Calculated properties

We ran OFR2 on a (001)-oriented surface of GaGe$_{2}$Ir (Cmcm, orthorhombic) (film thickness 11.7 Å) and found that its density of states within about 0.2 eV of the Fermi level is 0.328 states/eV per atom. We ran HSE on a substitutional Br impurity at the Te site (site 6 of 7) in CdHg$_{6}$Te$_{7}$ (Cm, monoclinic) (substitution level 1/21) and found that its calculated gap between filled and empty levels is 0.000 eV. We ran rev-vdW-DF2 on a (111) surface slab of Ir$_{3}$Rh (ca. 9 Å thick) and found that its work function is 5.77 eV. We ran GGA-PBEsol on a (101) surface slab of CuGa$_{2}$Te$_{4}$ (about 10 Å thick, orientation given in the ordered crystal's axes, with sulfur in place of the outermost tellurium) and found that its mean distance to the nearest neighbour is 2.419 Å, its height between the outermost atoms is 8.615 Å and its distance from a replaced site to the nearest atom of the rest of the film is 2.163 Å. When a neutral Al-site vacancy (next to 10 Al and 2 Ti) in Al$_{7}$Ti (Fm-3m, cubic) (32-atom host supercell) is calculated with r²SCAN, the mean outward shift of the defect site's first shell of neighbours is -0.024 Å and the largest shift of a host atom is 0.088 Å. When Se substituting for I (next to 3 K, 2 Na and 1 Tl) in K2NaTlI4 (P2/m) (1 in 16) is calculated with r²SCAN, the net spin moment of the cell is 1 μB and the largest spin moment on one atom is 0.373 μB. When a substitutional Cd impurity at the Ta site in L12 Rh$_{3}$Ta (substitution level 1/8) is calculated with HSE (remark: doubtful), the substitution energy is 2.82 eV. When As$_{2}$NaPb$_{2}$Rb (Cm, monoclinic) is calculated with GGA-PBEsol, the shear modulus (Hill average) is 12.80 GPa, the Young's modulus (Hill average) is 32.48 GPa, the Poisson's ratio (Hill average) is 0.269, the longitudinal speed of sound in a polycrystal is 2.609 km/s, the transverse speed of sound in a polycrystal is 1.466 km/s and the elastic Debye temperature is 154.2 K. We ran HSE on a neutral Ga-on-Cu antisite (4-fold site) in YCu2Ga2 (P4/nmm) (30-atom cell) and found that its density of states within about 0.4 eV of the Fermi level is 0.347 states/eV per atom. When a substitutional Nb impurity at the Al site (next to 8 Al and 4 Ti) in HfGa2-type Al$_{2}$Ti (substitution level 1/16) is calculated with HSE, the density of states within about 0.4 eV of the Fermi level is 0.361 states/eV per atom. When Re substituting for Cu in CuBS2 (I-42d) (10% Re) is calculated with r²SCAN, the net spin moment of the cell is 2 μB. When Br substituting for I (site 2 of 4) in RaI4 (P-1) (1 in 24) is calculated with r2SCAN+D3(BJ)-ATM (remark: doubtful: it includes the strain energy of another functional's geometry), the substitution energy is -0.41 eV. We ran HSE on a (100)-oriented surface of Ag$_{2}$AsSbSr (P4/nmm, tetragonal) (film thickness 11.5 Å) and found that its work function is 4.28 eV. We ran HSE on the (010) surface of CaYCuTe3 (P21/m) (4.2 Å film) and found that its electron affinity is 3.20 eV. When the (0001) surface of Ni (R-3m) (12.0 Å film) is calculated with GGA-PBEsol, the net magnetic moment is 0.66 μB per atom. We ran rev-vdW-DF2 on As$_{9}$S$_{4}$Se$_{2}$ (P-1, triclinic) and found that its density is 5.054 g/cm³, its mean distance to the nearest neighbour is 2.538 Å, its lattice constant a is 6.396 Å, its lattice constant b is 6.414 Å, its lattice constant c is 9.267 Å and its mean distance from Se to its 3 nearest neighbours is 2.720 Å. We ran optPBE-vdW on ordered W$_{0.2}$Mo$_{0.8}$Se$_{2}$ (Cm, monoclinic) and found that its calculated band gap is 0.90 eV. Measurements on W0.2Mo0.8Se2 (alloy, P63/mmc) find a smallest direct gap of 1.55 eV (single crystal, 300 K, A exciton transition energy, exciton binding not added, piezoreflectance). When a (100)-oriented surface of MnW$_{4}$ (I4/m, tetragonal) (film thickness 3.4 Å) is calculated with GGA-PBEsol, the work function is 4.14 eV. We ran HSE on M-type lutetium orthotantalate and found that its calculated widest gap near the Fermi level is 5.743 eV and its calculated gap between filled and empty levels is 5.743 eV. When NbRh (Pmma, orthorhombic) is calculated with HSEsol, the density of states within about 0.4 eV of the Fermi level is 0.729 states/eV per atom. When Pt$_{15}$S$_{16}$Sb (C2, monoclinic) is calculated with GFN1-xTB (tight binding), the calculated gap between filled and empty levels is 0.000 eV. We ran PET-OMat-S (machine-learned potential) on Mg2NiGa3 (Cmcm) and found that its shear modulus (Hill average) is 23.79 GPa, its Young's modulus (Hill average) is 64.41 GPa, its Poisson's ratio (Hill average) is 0.354, its longitudinal speed of sound in a polycrystal is 4.445 km/s, its transverse speed of sound in a polycrystal is 2.114 km/s and its elastic Debye temperature is 278.4 K. When GaLaSe$_{2}$ (Pmc2$_{1}$, orthorhombic) is calculated with PET-OMat-S (machine-learned potential), the formation energy is -1.40 eV per atom. When a neutral Si-site vacancy (site 1 of 3) in AlCa$_{2}$Rh$_{3}$Si$_{4}$ (P-4m2, tetragonal) (30-atom host supercell) is calculated with HSE, the density of states within about 0.4 eV of the Fermi level is 0.391 states/eV per atom.